Simulation summary

| Compound | Space group | Functional | Magnetic moment [μB per atom] |
|---|---|---|---|
| NaMgUBr₆ | #163 | r2SCAN+U | 0.33 |
| SrFeRhO6 | P312 | r2SCAN+U | 0.00 |
| Eu₅Bi₃ | #193 | r2SCAN+rVV10 | 4.50 |
| Sr₃AlSn₂ | #62 | r2SCAN meta-GGA | 0.00 |
| Sr₈La₃Ru₃O₂₁ | #1 | r2SCAN meta-GGA | 0.00 |
| Y₆Te₂S | #12 | r2SCAN+rVV10 | 0.00 |
| VPtGa | #65 | r2SCAN meta-GGA | 0.03 |
| BaRhPtSn2 | P4/nmm | r2SCAN meta-GGA | 0.02 |
| Ce3ThPu2P6 | C2/m | r2SCAN meta-GGA | 0.00 |
| cubic perovskite RbUO₃ | - | r2SCAN+U | 0.00 |
| ScMn₃C | #221 | r2SCAN meta-GGA | 0.00 |
| Ni3Ti(PO4)4 | Pm | r2SCAN+U | 0.17 |
| AcCo2O6 | C2/m | r2SCAN+U | 0.00 |
| CeBi₂NpO₈ | #2 | r2SCAN meta-GGA | 0.08 |
| Ba₃MgUS₆ | #167 | r2SCAN+rVV10 | 0.18 |
| ZnFeTi(PO4)3 | R3c | r2SCAN+U | 0.00 |
| K5PuO6 | C2/m | r2SCAN+U | 0.08 |
| LiCeGe₂ | #62 | r2SCAN meta-GGA | 0.27 |
| Y₃CrAl₃Si₂ | #189 | r2SCAN meta-GGA | 0.00 |
| Ni2MnSi | Fm-3m | r2SCAN meta-GGA | 1.07 |
| PaCu₂Sn | #194 | r2SCAN meta-GGA | 0.00 |
| CaAcPuO₆ | #163 | r2SCAN meta-GGA | 0.00 |
| Rb₂CuBr₃Cl | #71 | r2SCAN+rVV10 | 0.12 |
| D019 Fe₃Ga | - | r2SCAN meta-GGA | 1.84 |
| LaY2Rh | Pnma | r2SCAN meta-GGA | 0.10 |
| CaLaFeWO6 | P1 | r2SCAN+U | 0.00 |
| AlMoBr₇ | #7 | r2SCAN+U+rVV10 | 0.22 |
| Sc₄Co | #141 | r2SCAN meta-GGA | 0.17 |
| VSbO₂Br | #11 | r2SCAN+U | 0.00 |
| UTiF₆ | #71 | r2SCAN+U | 0.50 |
| VP₄O₁₂ | #15 | r2SCAN+U | 0.00 |
| PbCoOsO₆ | #149 | r2SCAN+U | 0.00 |